First-principles data

face-centered cubic La by PET-OMAD-S (machine-learned potential) => Hill-averaged shear modulus G$_H$ 1.61 GPa, polycrystalline Young's modulus (Hill) 4.74 GPa, C$_{11}$ 30.51 GPa, C$_{12}$ 26.47 GPa, C$_{44}$ 1.39 GPa, Voigt-Reuss-Hill Poisson ratio ν$_{VRH}$ 0.472; vs expt.: C11 34.5 GPa (fcc, single crystal, 298 K, metastable fcc phase), C12 20.4 GPa (fcc, single crystal, 298 K, metastable fcc phase), C44 18 GPa (fcc, single crystal, 298 K, metastable fcc phase), Poisson's ratio 0.28 (fcc, polycrystal, derived from measured elastic moduli); La (dhcp, P63/mmc): shear modulus 14.9 GPa; La (hexagonal, P63/mmc): Young's modulus 38.4 GPa (298 K)